Simulation summary

substrate-free HfO2 film 6 cation layers thick, cut parallel to the (101) plane of the tetragonal P42/nmc crystal, indexed with a = 3.6 Å, b = 3.6 Å, c = 5.2 Å, coverage of 2 H2O per 45 Å² on each surface
functional: one-shot HSE06 on r2SCAN+rVV10 orbitals and geometries
remark: not checked against measurements; sensitive to the arrangement of H; the k-mesh can miss a band edge
electron affinity (from the bulk band edge, face with the higher vacuum level): 1.87 eV
electron affinity (from the bulk band edge, face with the lower vacuum level): 1.79 eV

oxygen vacancy complexed with nitrogen in the vicinity of the interface of amorphous Al2O3 with bixbyite-type In2O3(001), 7.3 Å deep in bixbyite-phase In2O3, relative to interface 1
functional: TASK
remark: one site in one model; shallow levels aren't counted; includes a wider rearrangement of the stack
stable charge with the Fermi level at the VBM of bixbyite In2O3: 3 e
stable charge with the Fermi level at the CBM of bixbyite In2O3: -1 e

I(ads) on Si-precovered, Si-terminated C54-TiSi2(111) (8.8 Si adatoms per nm²), 1.36 nm² surface supercell
functional: rev-vdW-DF2
remark: this method missed its lab check on clean surfaces
adsorption energy (negative if bound): -2.25 eV
change in adsorption energy from the clean surface (positive if weaker): 0.21 eV

the reaction Al(C2H5)2* → Al(C2H5)* + C2H5* on Al-terminated RuAl(100)
functional: harmonic transition-state theory on r2SCAN+rVV10//rev-vdW-DF2
remark: the same calculation in rev-vdW-DF2 missed its lab check on barriers
log10 of the forward rate constant in s⁻¹ (200 °C): 4.1
log10 of the forward rate constant in s⁻¹ (300 °C): 5.6
log10 of the forward rate constant in s⁻¹ (400 °C): 6.6
log10 of the backward rate constant in s⁻¹ (300 °C, per site at unit coverages): 9.7

molybdenum boron carbide (Mo2BC) in Cmcm, r²SCAN geometry, c < a < b setting
functional: PBEsol + Boltzmann transport with a constant mean free path
remark: the same calculation in r2SCAN missed its lab check; the lattice has imaginary phonons at 295 K in one or more functionals; so anisotropic that a polycrystal's value can lie far from the mean
ordinary weak-field Hall coefficient at 295 K (negative if electron-like) (field along a): -1.55 ×10⁻¹⁰ m³/C
ordinary weak-field Hall coefficient at 295 K (negative if electron-like) (field along b): -1.68 ×10⁻¹⁰ m³/C
ordinary weak-field Hall coefficient at 295 K (negative if electron-like) (field along c): -2.70 ×10⁻¹⁰ m³/C
ordinary weak-field Hall coefficient at 295 K (negative if electron-like) (averaged over directions): -1.98 ×10⁻¹⁰ m³/C

amorphous TiO2 with 4.1 OH/nm², reaction MoCl5 → MoCl4* + Cl* (with one of the surface's O pulled off it and onto the Mo), 1.46 nm² surface unit cell
functional: r2SCAN+rVV10
remark: not checked against measurements; one patch of a glass that a learned potential made; other bonds change too
reaction energy (from the separated reactants to the adsorbed products): -2.03 eV

aqueous oxidation of the Si-H bond of Si(SiH3)3-H (a cluster model of silicon) by H2O2 with H3O⁺, 3 extra explicit H2O, preassociated etchant at 1 mol/L, concerted oxidation
functional: r2SCAN-D4/SMD//B3LYP-D4
remark: this method missed its lab check
Gibbs energy of the reactant complex relative to the separated reactants (25 °C): 25.9 kJ/mol
Gibbs energy of the transition state relative to the separated reactants (Si-O forms, H-O forms, Si-H breaks, O-O breaks and 2 H transfers, 25 °C): 83.7 kJ/mol
Gibbs energy of the product complex relative to the separated reactants (25 °C): -383.7 kJ/mol

Pca2_1 Hf0.5Zr0.5O2(001) ferroelectric capacitor with Si-terminated CoSi2(001) electrodes under short-circuit boundary conditions, ordered alloy slab spanning 12 cation planes, fluorite-phase CoSi2 constrained to the film's in-plane lattice, one domain, abrupt interfaces, polarization defined against cubic fluorite
functional: r2SCAN+rVV10
remark: the same calculation in HSE06 missed its lab check; the electrode is strained by up to 5.1%
electron barrier (interface that the polarization points away from): 1.55 eV
electron barrier (interface that the polarization points toward): 1.52 eV
hole barrier (interface that the polarization points away from): 3.04 eV
hole barrier (interface that the polarization points toward): 3.07 eV

reaction Cu(C2H4)* → Cu* + C2H4* on Al-terminated θ-CuAl2(001)
functional: rev-vdW-DF2
Cu-C distance in the transition state (breaking bond): 2.76 Å
magnitude of the transition state's imaginary frequency (rigid slab): 38 cm-1
net Bader charge on the adsorbate in the transition state: -2.11 e
zero-point correction to the forward barrier: -0.05 eV

gaseous AlCl(SH), name: chloro(sulfanyl)aluminium
functional: ωB97M-V without VV10//ωB97X-D3(BJ)
remark: not checked against measurements
mean static electronic polarizability: 10.5 Å³

(001) SnF4, reaction Sn(CH3)2* + F* + CH4(g) → Sn(CH3)3* + HF(g) at a top Sn atom (originally bonded to 6 F), surface unit cell of 1.65 nm²
functional: HSE06-D3(BJ)//r2SCAN+rVV10
remark: not checked against measurements; a state may be metastable
reaction energy of the ligand's uptake: 1.59 eV

a free-standing (001) film of 6 cation layers cut from tetragonal (P42/nmc) Hf0.5Zr0.5O2, indexed on a 3.6 × 3.6 × 5.2 Å cell, Hf and Zr in alternate planes, with 2 H2O taken up on each face per 26 Å² cell
functional: LDA on r2SCAN+rVV10 geometries
remark: not checked against measurements
energy of the crystal that it was cut from relative to the bulk monoclinic (P21/c) phase: 84.5 meV per cation

gas-phase reaction TiCl3(StBu) → TiCl3 + StBu
functional: ωB97M(2)//PBE0-D3(BJ)
remark: not checked against measurements
bond dissociation enthalpy at 298 K: 277.0 kJ/mol

calcium–gallium neutral-atom pair in isolation, lowest state found, E(AB) − E(A) − E(B)
functional: scalar-relativistic CCSD(T)
remark: not checked against measurements
interaction energy (1.1 Å apart): 67.10 eV
interaction energy (1.2 Å apart): 45.46 eV
interaction energy (1.3 Å apart): 31.25 eV
interaction energy (1.4 Å apart): 21.91 eV
interaction energy (1.5 Å apart): 15.69 eV
interaction energy (1.6 Å apart): 11.37 eV

ZrO2 in the antipolar Pbca phase with Sn substituting on 6.25% of cation sites and uncompensated V_O on 3.12% of O sites, zero stress, one Zr30Sn2O62 special quasirandom structure (SQS)
functional: DFT-LDA
remark: not checked against measurements
energy relative to the polar Pca21 phase: -9.9 meV per formula unit

hexagonal La2O3 in P-3m1, Ge on La's site next to a vacancy of O, in its lowest form at each charge
functional: HSE06 hybrid DFT
remark: not checked against measurements
slope of the formation energy with tensile biaxial strain in the (001) plane (charge +3, Fermi level at the valence band top): 193 meV/%
slope of the formation energy with tensile strain under uniaxial stress along [100] (charge +3, Fermi level at the valence band top, minimum over orientations): -42 meV/%
slope of the formation energy with tensile strain under uniaxial stress along [100] (charge +3, Fermi level at the valence band top, maximum over orientations): 77 meV/%

ZrF4 (β polymorph), (-111) surface, reaction Zr(PMe3)2* + 4 F* → Zr vacancy + ZrF4(PMe3)2(g) at a top Zr atom (originally bonded to 6 F), surface unit cell of 1.80 nm²
functional: ωB97M-V//r2SCAN+rVV10
remark: not checked against measurements; a state may be metastable
desorption energy of the etch product: 2.99 eV

clean Si(001)-(2×1) under −1.5% biaxial strain, neutral Ge atom on Si's site, surface cell area 2.29 nm²
functional: r2SCAN+rVV10
remark: this method missed its lab check
segregation energy from the ninth atomic layer to the top atomic layer (negative if favourable): -0.36 eV
segregation energy from the ninth atomic layer to the second atomic layer (negative if favourable): -0.01 eV
segregation energy from the ninth atomic layer to the third atomic layer (between the dimer rows) (negative if favourable): -0.04 eV
segregation energy from the ninth atomic layer to the third atomic layer (under a dimer row) (negative if favourable): 0.03 eV
segregation energy from the ninth atomic layer to the fourth atomic layer (between the dimer rows) (negative if favourable): -0.04 eV
segregation energy from the ninth atomic layer to the fourth atomic layer (under a dimer row) (negative if favourable): 0.02 eV

yttrium- and gadolinium-doped Pca2_1 Hf0.5Zr0.5O2 with the two dopants on 3.12% and 3.12% of the cation sites respectively and 1.56% of the O sites vacant for charge compensation, zero stress, single Hf15Zr15YGdO63 SQS, lowest-energy unconstrained switching path found, 32 f.u. reversed
functional: r2SCAN+rVV10
remark: 4f levels left out
volume per cation site (at the transition state): 33.90 Å³
calculated band gap (at the transition state): 4.17 eV

clean Si0.25Ge0.75(001)-(2×1), coherently strained to the Si lattice constant (−3.0%), reaction SiH2Cl2(g) → SiHCl2* + H* (dissociative adsorption) at the two atoms of one dimer (bare Si and bare Si), surface cell area 2.36 nm²
functional: rev-vdW-DF2//r2SCAN+rVV10
remark: r2SCAN+rVV10 missed its lab check on barriers; one random arrangement of the alloy
activation barrier (from the adsorbed state): 0.25 eV
transition-state energy (relative to the separated reactants): -0.08 eV
reverse barrier: 1.97 eV
overall barrier (largest rise from any state to a later one): 0.25 eV

O2-substituted 1T-SnSe2 single layer, O2 on the Se sublattice, free-standing
functional: HSE06 hybrid DFT
remark: the defect holds the carrier little better than the perfect sheet does; one charge is never the lowest in HSE06 (negative U); such values missed their lab check
transition level above valence band (+1/0): 0.11 eV
transition level below conduction band (+1/0): 1.41 eV
transition level relative to the vacuum level (+1/0): -6.46 eV

cleavage of the Zn–O bond of the Zn(OH)(H2O)2–OZn(OH)(H2O)2 cluster by HF in aqueous solution (model of In, Ga, Zn or Sn oxide, e.g. IGZO or ITO), 3 additional explicit water molecules, 1 M etchant, pathway in which the metal first binds the incoming group
functional: ωB97M-V/SMD//B3LYP-D4
remark: this method missed its lab check; the change with temperature is unreliable; the metal has fewer neighbors than in many solids, so may react far more easily than its film; the metal may hold too few waters; ωB97M-V's barriers on metals are below measured ones; forms with a further bridge, which can be much lower, were left out
Gibbs energy barrier at 80 °C (largest rise from the reactants or any minimum reached first): 31.0 kJ/mol
log10 of the Eyring rate per bond in s⁻¹ (80 °C, 1 mol/L of etchant): 8.3

NH2 adsorbed on ethylbenzene-precovered Mo(110) (1.7 PhEt/nm²), 1.75 nm² cell, PhEt: ethylbenzene
functional: optB88-vdW//rev-vdW-DF2
remark: the same calculation in rev-vdW-DF2 missed its lab check on clean surfaces; the search may have missed a lower arrangement of the layer
formation energy (against NH3(g) and H2(g)): -1.15 eV

BOC(CH3)(CHC(CH3)(O))* → acac* + B* on the Ru(10-11) surface, acac: acetylacetonate
functional: rev-vdW-DF2
remark: not checked against measurements
reaction energy (each species adsorbed separately): -0.10 eV

electron attachment to an isolated La(OH)2 molecule with dissociation into neutral La(OH) and the OH⁻ anion
functional: ωB97M-V//ωB97X-D3(BJ)
remark: not checked against measurements
thermochemical threshold energy at 0 K: 3.42 eV

an isolated pair of neutral O and Cd atoms, lowest electronic state found, relative to the separate atoms
functional: scalar-relativistic LDA
remark: not checked against measurements
interaction energy (1.8 Å apart): -2.150 eV
interaction energy (2 Å apart): -1.987 eV

C at the asymmetric 35.4° grain boundary (1 -4 1)/(-11 -4 5) (Σ27) in L12 Al3Sc, energetically lowest configuration sampled, 1.88 solute atoms per square nanometre
functional: DFT (PBEsol)
remark: not checked against measurements
segregation energy from its most stable site in bulk Al3Sc (negative if bound) (mean per solute atom): -0.96 eV

oxygen vacancy in amorphous indium–gallium–zinc oxide (In:Ga:Zn atomic ratio 2:1:2)
functional: HISS
remark: a learned potential made the glass; not checked against measurements; leaves out sites that trap nothing; some of its traps are shallow in r2SCAN, and may ionise in a larger cell
standard deviation over sites of the transition level (+2/0): 0.44 eV
standard deviation over sites of the transition level (+2/0, after any downhill hop at each charge): 0.43 eV
standard deviation over sites of the transition level (+2/0, with both charges kept at one site): 0.34 eV

amorphous In-Ga-Zn oxide (In:Ga:Zn = 1:3:6), O atom (neighbours Zn at 1.86 Å (which has 3 O), Ga at 1.89 Å (4 O), Zn at 1.95 Å (3 O), Zn at 2.17 Å (3 O); 2.7 Å from the defect) at an O vacancy (charge 0; the missing O was bonded to 1 Ga and 2 Zn; nearest metals Zn at 1.6 Å, Ga at 1.6 Å, Zn at 2.2 Å, Zn at 2.6 Å and Ga at 3.3 Å), 1 eV broadening, energy scale calibrated to ZnO's measured peak
functional: LAK with a full core hole on r2SCAN geometries
remark: such values missed their lab check; a learned potential made the glass
onset of the O K-edge absorption (where the cross-section reaches 0.25 Mb): 532.33 eV
centroid of the O K-edge absorption (over 528 to 548 eV): 539.03 eV
peak energy of the O K-edge absorption (1st of 2 peaks): 534.9 eV
peak energy of the O K-edge absorption (2nd of 2 peaks): 543.9 eV

RuO4 adsorbed on AlN(0001) with NH2 on 3/4 of the top Al atoms and NH3 on the remaining 1/4, undissociated, 1.00 molecules/nm²
functional: rev-vdW-DF2//r2SCAN+rVV10
remark: not checked against measurements; the gap nearly closes, so it's sensitive to the cell and method; the slab has an unscreened polarization field
adsorption energy (negative if bound): -0.42 eV

gaseous PtMe, name: methylplatinum
functional: PBE0-D3(BJ)//ωB97X-D3(BJ)
remark: not checked against measurements
vertical ionization energy: 8.92 eV

aqueous conversion of [CuBr(H2O)3] (distorted tetrahedral, singlet) to [CuBr(H2O)] (linear, singlet), atom balance closed with H2O(liq)
functional: PBE0-D3(BJ)/SMD//B3LYP-D4 with no outer waters
remark: not checked against measurements
standard Gibbs energy change at 25 °C: -18.1 kJ/mol